Calculated properties

Task: estimate the r2SCAN+U fit to orders result for double perovskite Ba2NiMoO6 (Fm-3m, #225) (transition: Néel).
Answer: T_N^MF (total-energy mapping) 51 K, Curie–Weiss temperature Θ_CW from exchange parameters fitted to magnetic orderings -60 K, spin-wave bandwidth from exchange constants fitted to magnetic orderings 14 meV and spin-wave velocity v_sw from exchange constants fitted to different magnetic orders 10.1 km s⁻¹